Simulation summary

Crystal  Case  Method  Remark  ¹¹⁵In quadrupole coupling C_Q (eQV_zz/h) [MHz]  Quadrupole asymmetry parameter η
a-InGaZnO4 obtained at a quenching rate of 270 K ps⁻¹  In atom (with a share of the trapped electrons; neighbours O at 2.16, 2.22, 2.23 and 2.34 Å; nearest metal Zn at 2.61 Å; 1.88 Å from the defect) at an O vacancy holding one H (charge -1; as H on metal; the missing O was bonded to 2 In and 1 Ga; nearest metals Zn at 1.5 Å, In at 1.9 Å, Zn at 2.1 Å, Zn at 2.6 Å and Ga at 3.0 Å)  r²SCAN  such values missed their lab check, which had only other elements; a learned potential made the glass; metals trap two of the electrons, and in HSE06 such forms are almost never as stable as charge +1; includes a lasting rearrangement of the glass  -383  0.49